Computed values

Compound	Case	Method	Remark	Adiabatic electron affinity [eV]
gaseous Rh(CO)3(NO)	name: tricarbonyl(nitrosyl)rhodium	B2GP-PLYP-D3(BJ)//ωB97X-D3(BJ)	not checked against measurements; the double hybrid and the other functionals disagree; spin-contaminated	0.81
gaseous NSi2H6	name: disilylaminyl radical	PBE0-D3(BJ)//ωB97X-D3(BJ)	this method's mean absolute error is over its lab check's limit	2.86